DFT results

* MoCp(CO)2(NO) adsorbed on Mo(321): detailed balance with unit sticking on optB88-vdW//rev-vdW-DF2 (remark: the same calculation in rev-vdW-DF2 missed its lab check on binding energies) log10(k_des/s⁻¹) at 200 °C -44.1, log10(k_des/s⁻¹) at 300 °C -32.7, log10(k_des/s⁻¹) at 400 °C -24.8
* amorphous InGaZnO4, O atom (neighbours Ga at 1.84 Å (which has 4 O), Zn at 1.93 Å (4 O), Zn at 2.05 Å (4 O); 2.95 Å from the defect) at an O vacancy (charge 0; the missing O was bonded to 1 Ga and 3 Zn; nearest metals Zn at 1.7 Å, Zn at 1.8 Å, Ga at 1.8 Å, Zn at 2.6 Å and In at 3.4 Å): r²SCAN with half a core hole (remark: such values missed their lab check; a learned potential made the glass) defect-induced shift of the same atom's O K-edge onset -0.25 eV, centre-of-gravity shift of the O K-edge absorption spectrum with respect to the same atom in the defect-free cell 0.00 eV
* fluorinated monoclinic HfO2(-111), with 18.3 F per nm², surface Hf atom (bonded to 3 O and 4 F, and to F of the adsorbate; 2.2 Å below the adsorbate-free surface's top heavy atom) beside reacted F2 (split into 2 × F (on Hf)), coverage 0.76 per nm²: HSE06 ΔSCF on r²SCAN+rVV10 geometries (remark: its lab check passed, but had no case like this; the surface is metastable, as it has a lower form; its calibration, in a metal, may not carry over; other products may be lower; less sure for a transition metal in a compound) Hf 4f7/2 core-level binding energy (CLBE, from the surface's pre-adsorption vacuum level, aligned to one measured peak) 25.20 eV
* Al_6 cluster supported on a MoS2 monolayer, adsorption only, no surface reaction: rev-vdW-DF2 (remark: the same calculation in r2SCAN+rVV10 missed its lab check; a larger cell may hold a lower, longer shape) energy of the heaped or upright form less the flat-lying form -0.32 eV
* model SiOCH: methylated a-SiO2, 2.8 Si-CH3 nm⁻², 1.4 OH nm⁻², reaction Ru(dmbd)(CO)3 → Ru(dmbd)(CO)2* + CO (Ru(dmbd)(CO)3 = tricarbonyl(2,3-dimethylbutadiene)ruthenium) at a full inhibitor layer of bis(dimethylamino)dimethylsilane (bound by SiMe2(NMe2)2 + H* → SiC4H12N* + C2H7N; 0.7 per nm²), slab cell with a surface area of 1.45 nm²: HSE06-D3(BJ)//r²SCAN+rVV10 (remark: not checked against measurements; from a constrained structure, not a true saddle; one patch of a glass that a learned potential made; the constraint may raise the top; the slab may have a lower form; the true top may be higher) saddle-point energy relative to the isolated reactants 2.28 eV, surface reaction barrier starting from the adsorbed state 2.94 eV, shift of the transition-state energy by the inhibitor, inhibited less uninhibited surface, each at its best site 1.32 eV
* bare Ru(0001), reaction HfCl4 → HfCl3* + Cl* at a full inhibitor layer of hexanethiol (bound by HexSH → C6H13S* + ½ H2; 5.7 per nm²), less one molecule per cell,, 1.57 nm² cell, gas at 10 Pa: transition-state theory on optB88-vdW//r²SCAN+rVV10 (remark: not checked against measurements; from a constrained structure, not a true saddle; the inhibitors move aside, over an unknown barrier; the top may be a constrained point on the way into the layer; with estimated vibrations) log10 k_fwd (k_fwd in s⁻¹, adsorbed reactant) at 250 °C 0.6
* gas-phase dissociation CH2=CMeCOOMe⁻ → CH3OCO + CH3CCH2⁻, parent molecule: methyl methacrylate: ωB97M-V//ωB97X-D3(BJ) (remark: not checked against measurements; the ion is at best metastable) dissociation energy D_0 3.59 eV
* bare W(100) surface, one impact of a neutral 15 eV He atom, normally incident, aimed 1.63 Å from a top-layer W atom and 1.06 Å from one 1.5 Å deep, substrate temperature 0 K, depths relative to the highest substrate atom, negative above it: r²SCAN molecular dynamics (remark: one trajectory, not a mean) slab KE at t = 116.9 fs 3.25 eV, slab KE at t = 161.6 fs 4.52 eV, slab KE at t = 203.6 fs 3.13 eV
* α-Al2O3 (No. 167), substitutional bismuth impurity at the aluminum site, charge +2, atom: O with 3 Al at 1.87 to 2.05 Å and 1 Bi at 2.01 Å, 2.0 Å from the defect: r²SCAN ΔSCF (remark: such values missed their lab check) O 1s core-level shift (CLS) referenced to the ideal bulk crystal 1.45 eV, initial-state O 1s binding-energy shift with respect to the pristine crystal 2.28 eV, screening contribution to the O 1s binding-energy shift with respect to the pristine crystal -0.83 eV
* InAs (F-43m), slip by 1/2[1-10] on (111), in the shuffle set, under 2% compressive biaxial strain in the plane: LDA on r²SCAN geometries (remark: not checked against measurements) unstable stacking fault energy γ_usf with relaxation only normal to the slip plane 717 mJ/m²
* CH3I adspecies on the Al termination of Al3Ta(110): detailed balance with unit sticking on rev-vdW-DF2 (remark: this method missed its lab check on binding energies) log10(k_des/s⁻¹) at 200 °C 10.5, log10(k_des/s⁻¹) at 300 °C 11.1, log10(k_des/s⁻¹) at 400 °C 11.6
* H-terminated Si(100)-(2×1) (one H per dimer atom), band of the bend of SiH bonded to three Si (4 modes per cell) at the reacting site before the step Si-H* + SiMe3Cl → Si-SiMe3* + HCl, A_cell = 1.2 nm²: r²SCAN+rVV10 harmonic vibrational frequency (intensity-weighted average) 619 1/cm, vibrational wavenumber in the harmonic approximation with hydrogen exchanged for deuterium 458 1/cm